With revPBE0, we obtain for zinc-blende GaN (ε_[111] = +2.25%, uniaxial) a calculated lowest direct bandgap of 3.537 eV. Measurements on unstrained GaN (zincblende, F-43m) find a band gap of 3.3 eV (0 K).
With DFT-HSE06, we obtain for MgSO4 (I-4) (ε_[001] = -1%, uniaxial) a calculated lowest direct bandgap of 7.446 eV, an elastic strain energy of 0.104 meV/atom and an applied uniaxial stress (σ > 0 for tension) of -0.252 GPa.